We ran transition-state theory on optB88-vdW//r2SCAN+rVV10 on bis(ethylcyclopentadienyl)ruthenium adsorbed on a full inhibitor layer of (diethylamino)trimethylsilane (bound by SiMe3(NEt2) + H* → SiC3H9* + C4H11N; 2.8 per nm²) on a-SiO2 with a surface OH coverage of 4.1 per nm² (1.45 nm² surface unit cell) (remark: not checked against measurements; one patch of a glass that a learned potential made; the slab has a lower form; with estimated vibrations) and found that its log10 of the first-order rate constant for molecular desorption in s⁻¹ at 150 °C is 9.3, its log10 of the first-order rate constant for molecular desorption in s⁻¹ at 250 °C is 11.0 and its log10 of the first-order rate constant for molecular desorption in s⁻¹ at 350 °C is 12.2.

We ran transition-state theory on HSE06-D3(BJ)//r2SCAN+rVV10 on MoO2Cl2 adsorbed on a full inhibitor layer of trichloro(propyl)silane (bound by Si(nPr)Cl3 + H* → SiC3H7Cl2* + HCl; 2.6 per nm²) on a-Si3N4 with an areal density of 4.3 per nm² for NH2 and 4.3 per nm² for NH (1.16 nm² surface unit cell) (remark: not checked against measurements; one patch of a glass that a learned potential made; the slab has a lower form; with estimated vibrations) and found that its log10 of the first-order rate constant for molecular desorption in s⁻¹ at 250 °C is 11.5 and its log10 of the first-order rate constant for molecular desorption in s⁻¹ at 400 °C is 12.6.